Simulation summary

Compound & Space group & System & Method & HSE06+SOC band gap of the bands used [eV] \\
\hline
CaZn$_2$As$_2$ & No. 164 & temperature: 600, bands: hse06, carriers: electrons, doping: 19 & r2SCAN's bands fitted to HSE06's (with spin-orbit coupling) & 1.18 \\
RbCu$_2$VTe$_4$ & No. 40 & temperature: 300, bands: hse06, carriers: electrons, doping: 19 & r2SCAN's bands fitted to HSE06's (with spin-orbit coupling) & 1.15 \\
LiZrNiIn & No. 216 & temperature: 600, bands: hse06, carriers: holes, doping: 19 & r2SCAN's bands fitted to HSE06's (with spin-orbit coupling) & 0.82 \\
Sc$_5$Pt$_2$Au$_3$Sn$_3$Bi$_2$ & No. 44 & temperature: 300, bands: hse06, carriers: holes, doping: 19 & r2SCAN's bands fitted to HSE06's (with spin-orbit coupling) & 0.28 \\
Sn$_2$GeTe$_3$ & No. 36 & temperature: 600, bands: hse06, carriers: holes, doping: 19 & r2SCAN's bands fitted to HSE06's (with spin-orbit coupling) & 0.56 \\
As2Te3 & P21/c & temperature: 300, bands: hse06, carriers: holes, doping: 19 & r2SCAN's bands fitted to HSE06's (with spin-orbit coupling) & 0.86 \\
BiNb3SbTe5 & Fmm2 & temperature: 600, bands: hse06, carriers: holes, doping: 19 & r2SCAN's bands fitted to HSE06's (with spin-orbit coupling) & 0.95 \\
CdAsP & No. 33 & temperature: 300, bands: hse06, carriers: holes, doping: 19 & r2SCAN's bands fitted to HSE06's (with spin-orbit coupling) & 1.81 \\